Simulation summary

Task: estimate the ωB97M-V/SMD//B3LYP-D4 result for the first intermediate in the aqueous cleavage of the Si-N bond of Si(SiH3)(NH2)2-NHSiH3 (a cluster model of silicon-rich nitride) by HF2⁻ (3 further explicit waters, etchant at 1 mol/L, associative path; at this point: adduct).
Answer: Si-N WBO (bond to leaving group) 0.77, partial charge on the central Si from IAO population analysis 1.43 e, IAO-derived partial atomic charge on the N being displaced -1.18 e and Si-F WBO (newly formed bond) 0.44

Task: estimate the transition-state theory on rev-vdW-DF2//r²SCAN+rVV10 result for the reaction O-H* + Ru(tmm)(CO)3 → O-Ru(CO)3(tmm·H)* (Ru(tmm)(CO)3 = tricarbonyl(trimethylenemethane)ruthenium) at a full inhibitor layer of tris(dimethylamino)(methyl)silane (bound by SiMe(NMe2)3 + H* → SiC5H15N2* + C2H7N; 1.4 per nm²) on amorphous SiO2 with 4.1 OH per 100 Å² of surface (supercell area 1.45 nm², p_gas = 10 Pa) (remark: not checked against measurements; from a constrained structure, not a true saddle; one patch of a glass that a learned potential made; the slab has a lower form; with estimated vibrations).
Answer: k_B T² d ln k/dT for the reaction from the adsorbed state at 250 °C 1.41 eV, lg(k/s⁻¹) for the reaction starting from the adsorbed state, 250 °C -1.6, log10 of the backward rate constant (s⁻¹) at 250 °C 5.0 and log10 of the forward rate per site in s⁻¹ at 250 °C, ignoring the reverse reaction -10.4